Simulation summary

Formula; Space group; Case; Theory; Remark; Result
amorphous Ga-Zn oxide (Ga:Zn = 1:1); -; "O atom (bonded to 2 Ga and 1 Zn; 3.45 Å from the defect) at an O vacancy (charge 0; the missing O was bonded to 2 Ga and 1 Zn; nearest metals Zn at 1.4 Å, Ga at 1.7 Å, Ga at 3.0 Å, Ga at 3.1 Å and Ga at 3.4 Å)"; DFT-r2SCAN; "not checked against measurements; a learned potential made the glass; with the core hole its sign may differ"; "ΔE_B(O 1s, initial state) with respect to the pristine-film O average -0.07 eV; change in the atom's initial-state O 1s binding energy on introducing the defect -0.31 eV"
thermal atomic layer deposition of nickel on Ni(111) from Ni(dmap)2, O2 and H2 dosed in that order; -; doses: 10 Pa for 2 s then 100 Pa for 10 s then 100 Pa for 10 s, with 5 s purges, dmap: 1-dimethylamino-2-propoxide; a mean-field microkinetic model on r2SCAN+rVV10//rev-vdW-DF2 (worse than guessing on published processes); "this model missed its lab check; the model has no sink for the precursor's carbon, so any that stays limits growth; no sign that the precursor is stable"; upper edge of the ALD window within the scanned range of 50 to 400 °C 400 °C
rutile-structured SnO2 (110) surface without adsorbates; -; "etch step *SnBr + HBr(g) → *SnBr-Br + H (on 1 O) (HBr splitting its H-Br bond; once the site has reacted with 1 HBr), in-plane cell area of 1.29 nm²"; r2SCAN+rVV10; "sensitive to the slab's thickness; the saddle covers only a later part of the step"; "ZPE correction to E_a (adsorbed state → TS) -0.03 eV; ZPE(TS) − ZPE(separated reactants) 0.02 eV"
interstitial O near the Al2O3/GaN(0001) interface; -; 5.1 Å into the amorphous Al2O3 from interface 2, the N face, (000-1), of GaN against Al2O3, bonded to 2 Al + 1 O at charge 0, bonded to 3 Al at charge -2, Fermi level at the VBM of GaN, against O2 molecules; DFT-HSE06; "one site in one model; not checked against measurements"; "E_form(q = 0) 0.59 eV; E_form(q = -2) 3.07 eV"
hydroxylated (101) face of α-cristobalite SiO2 with 4.9 OH nm⁻² present as single silanols; -; "band of the twist of CH2 bonded to C and O (mixed with the rock of CH3 bonded to C; one mode per cell) at the reacting site after the step O-H* + SiMe3(OEt) → O-SiMe2(OEt)* + CH4, simulation cell of 1.6 nm²"; rev-vdW-DF2; "such values missed their lab check in r2SCAN+rVV10; the product may have lower forms"; ν̃_harm 1270 cm^-1
reaction SiH2Cl2* → SiH2Cl* + Cl* on Ni-terminated δ-Ni2Si(100) (axes b < a < c) precovered with 5.7 CO per nm²; -; A = 1.05 nm²; rev-vdW-DF2; "not checked against measurements; the layer rearranges into a higher form than its reference, and a lower one may exist; an adsorbed state may be short-lived"; ΔE_rxn (species adsorbed separately) -0.07 eV
SiO2 on Si0.5Ge0.5(001) strained to Si; -; "Si atom (bonded to 1 H at 1.48 Å, 2 O at 1.62 to 1.64 Å and 1 Si at 2.30 Å; bonded to the added H; at the interface) at interstitial H (charge -1; 1.0 Å into the amorphous SiO2 from the interface) in a stack"; r2SCAN ΔSCF on HSE06 geometries; "atoms' shifts narrowly missed their lab check; one small model of the interface; the alloy is an ordered stand-in; includes a wider rearrangement of the stack; atoms move off their sites; the frozen core made Si's shifts 12% too large in test molecules"; Si 2p BE shift vs. the same atom without the defect -0.76 eV
thermal ALD of Mo on Mo(110) from MoCp2Cl2, then O3, then H2; -; doses: 10 Pa for 2 s then 100 Pa for 10 s then 100 Pa for 10 s, with 5 s purges; a mean-field microkinetic model on RPBE//rev-vdW-DF2 (worse than guessing on published processes); "this model missed its lab check; the precursor already loosens a ligand as it lands; the model has no sink for the precursor's carbon, so any that stays limits growth; saturation is unsure, as dense layers rebuild the surface; no growth of Mo; that may be false, as this functional puts deposition too far uphill"; net Mo loading per cycle at T = 400 °C 0.00 atoms/nm²
HN(CH3)2 adsorbate on Al/Cu-terminated θ-phase CuAl2(101); -; -; optB88-vdW//rev-vdW-DF2; the same calculation in rev-vdW-DF2 missed its lab check on binding energies; "harmonic free energy of adsorption at 10 Pa and 200 °C 0.10 eV; harmonic free energy of adsorption at 10 Pa and 300 °C 0.35 eV; harmonic free energy of adsorption at 10 Pa and 400 °C 0.59 eV"
GeSe2 in non-crystalline form; -; one N2 molecule, at one cell's bottleneck, in a ring of 10 Ge and 10 Se atoms, centred 2.47 Å from the nearest atom of the undisturbed glass, closest contact N to Se 2.96 Å; PBE0-D3(BJ) on r2SCAN+rVV10 geometries; "not checked against measurements; a learned potential made the glass; the top is approximate, as no saddle converged"; "E_TS − E_gas for permeation (TS: highest point of the easiest path through the glass, gas: free-gas reference state) 0.43 eV; energy barrier for diffusion along the easiest path through the glass (highest point minus lowest-energy site) 0.66 eV"
near-interface V_O–N defect in the Al2O3/In0.5Ga0.5As(110) stack; -; a-Al2O3 region, distance d = 0.3 Å from interface 1, Al2O3 on the top In0.5Ga0.5As(110) face; DFT-r2SCAN; "one site in one model; includes a wider rearrangement of the stack; the carrier is trapped on other atoms nearby; not checked against measurements"; nitrogen binding energy (positive when bound, relative to the free atom) for a charge-conserving reaction at q = +1 5.64 eV
the gas-phase dissociative ionization e⁻ + V(SiMe3)Cl3 → V(SiMe3)Cl2 + Cl⁺ + 2 e⁻; -; -; r2SCAN-D4//ωB97X-D3(BJ); not checked against measurements; minimum energy thermochemically required for the reaction at 0 K 16.96 eV
diffusion of the pair of substitutional Cl and a vacancy on Rh sites along the Σ3 (111)[1-10] symmetric tilt grain boundary in CsCl-type RhAl; -; -; DFT-r2SCAN; "not checked against measurements; a path might leave an antisite behind"; "ΔE_m ([1-10]) 1.91 eV; ΔE_m ([11-2]) 1.91 eV; excess migration barrier over bulk for the easiest direction -1.91 eV; migration barrier in the easiest direction minus the bulk's, plus the segregation energy -3.40 eV"
CH3OH adsorbed on Rh(211) precovered with 1.7 (Cp) per nm²; -; 1.78 nm² cell; r2SCAN+rVV10//rev-vdW-DF2; "the same calculation in rev-vdW-DF2 missed its lab check on clean surfaces; the search may have missed a lower arrangement of the layer; the slab's lower magnetic state isn't used; the clean surface's cell may differ in width"; adsorption energy difference from the bare surface (positive if weaker) 0.12 eV
h-BN; -; nearest-neighbor B_{N}–Si_{B} pair, experimental lattice constants, q = -1; DFT-r2SCAN; such values missed their lab check, which had only other elements; "initial-state B 1s core-level shift ΔE_B with respect to the perfect crystal for the atom at 0.9 Å from the defect centre -5.22 eV; initial-state B 1s core-level shift (CLS) in binding energy vs. pristine bulk, mean over 2 atoms 1.7 Å from the defect centre -2.20 eV; initial-state B 1s core-level shift (CLS) in binding energy vs. pristine bulk, mean over 2 atoms 2.8 Å from the defect centre -0.85 eV; initial-state B 1s core-level shift ΔE_B with respect to the perfect crystal for the atom at 3.1 Å from the defect centre -0.63 eV; initial-state B 1s core-level shift ΔE_B with respect to the perfect crystal for the atom at 3.3 Å from the defect centre -1.05 eV; initial-state B 1s core-level shift (CLS) in binding energy vs. pristine bulk, mean over 2 atoms 3.6 Å from the defect centre -0.58 eV"
fluorine-on-oxygen substitutional defect in amorphous indium-gallium-zinc oxide (In:Ga:Zn molar ratio of 2:3:1); -; in place of an O atom that was bonded to two Ga (1.94, 2.06 Å) and two In (2.23, 2.37 Å); HSE06 (relaxed in HSE06); "a learned potential made the glass; not checked against measurements; one site in one model"; Fermi level, counted upwards from the conduction band minimum, at which the ion takes two electrons and parts into a neutral O vacancy and a distant ion (charge +1) 0.81 eV
ordered Hf0.5Zr0.5O2; Pc; nearest-neighbor Mg_{Hf}–Ta_{Hf} pair, polar orthorhombic phase, Hf and Zr in alternate (001) planes, charge -2, spin 1/2, about C1 symmetry, nucleus: O with 1 Ta at 2.12 Å, 2 Zr at 2.15 to 2.23 Å and 1 Hf at 2.25 Å, 2.12 Å from the atom with the most spin; DFT-HSE06; -; "¹⁷O A-tensor eigenvalue of smallest magnitude 4.29 MHz; ¹⁷O principal hyperfine coupling constant (middle by magnitude) 5.26 MHz; ¹⁷O A-tensor eigenvalue of largest magnitude -5.72 MHz; core-polarization contribution to the ¹⁷O isotropic hyperfine coupling constant 1.31 MHz"
4H-SiC(0001):H (1 ML H on the top Si layer) after substitution of 9.2 H nm⁻² by Br; -; reaction H(surface) + 1/2 Br2(g) → Br(surface) + 1/2 H2(g), cell area 0.98 nm²; HSE06//r2SCAN+rVV10; "r2SCAN+rVV10 missed its lab check on metals; a rebuilt layer, which a real surface needn't reach; on the hexagonally stacked one of this polytype's two terraces"; mean reaction energy between zero coverage and this coverage -0.58 eV
amorphous In-Ga-Zn oxide (In:Ga:Zn = 1:3:6); -; "O atom (bonded to 1 Ga and 2 Zn; 3.31 Å from the defect) at an O vacancy with one H 4.2 Å away (charge -1; as H on metal; the missing O was bonded to 1 Ga and 3 Zn; the metals nearest to the vacant site are Zn at 1.4 Å, Zn at 1.4 Å, Zn at 1.6 Å, Zn at 3.4 Å and Zn at 3.4 Å)"; LAK on r2SCAN geometries; "such values missed their lab check; a learned potential made the glass; metals trap two of the electrons, and in HSE06 such forms are almost never as stable as charge +1"; C_Q (e²qQ/h) of ¹⁷O 4.93 MHz
the reaction SiH3N(CH3)2* → N(CH3)2* + SiH3* on Ru/Si-terminated CsCl-type RuSi(110) precovered with 7.2 Cl per nm²; -; 0.97 nm² cell; RPBE//rev-vdW-DF2; "the surface itself rearranges; the layer rearranges into a higher form than its reference, and a lower one may exist; the barrier may be too high, as the path starts above the reactants' lowest state; only an estimate, as no saddle converged; the reactant is unbound in this method, so this means little"; energy barrier for the surface reaction from the adsorbed initial state 3.58 eV
pristine GaAs(110); -; "etch step (*As)2(*AsF)GaF → the surface without it + GaF(g) (GaF leaving; once the site has reacted with 1 F2), in-plane cell area of 1.35 nm²"; RPBE//r2SCAN+rVV10; "not checked against measurements; a spin crossing wasn't calculated; a structure isn't fully relaxed; it's only for a move to another site; the saddle may be that of another motion"; "E_a 2.05 eV; ΔE‡_rev (adsorbed products → TS) 1.09 eV"
gas-phase addition Mo((CH3)3CN)2Cl2 + BH3 → MoH(BH2NC(CH3)3)((CH3)3CN)Cl2; -; -; transition-state theory with Eckart tunneling on ωB97M-V//ωB97X-D3(BJ); "not checked against measurements; in ωB97M-V at 300 °C it's limited by collisions, so only an upper bound; overstated, as the saddle lies below the reactants; may be far slower at low pressure"; "log10 of the per-collision reaction probability at 100 °C in the high-pressure limit 0.0; log10 of the per-collision reaction probability at 200 °C in the high-pressure limit 0.0; log10 of the per-collision reaction probability at 300 °C in the high-pressure limit 0.0; log10 of the per-collision reaction probability at 400 °C in the high-pressure limit 0.0"
wurtzite-phase AlN in which arsenic occupies 2.08% of the anion positions; -; free of stress, Al48N47As per cell, easiest unconstrained route found for 180° polarization switching in 48 formula units; r2SCAN+rVV10; not checked against measurements; barrier height for polarization switching 88.3 meV per formula unit
amorphous In-Ga-Zn oxide (In:Ga:Zn = 2:1:3); -; "O atom (bonded to 1 In and 3 Zn; 3.53 Å from the defect) at interstitial H (charge +1; as a hydroxyl; nearest metals Zn at 2.2 Å, Zn at 2.4 Å, Zn at 2.4 Å, Zn at 2.5 Å and Zn at 3.2 Å)"; DFT-r2SCAN; "not checked against measurements; a learned potential made the glass; includes a lasting rearrangement of the glass; without the cell's charged background, about 0.2 eV higher per unit of positive charge; with the core hole its sign may differ"; "ΔE_B(O 1s, initial state) with respect to the pristine-film O average 0.18 eV; change in the atom's initial-state O 1s binding energy on introducing the defect 0.02 eV"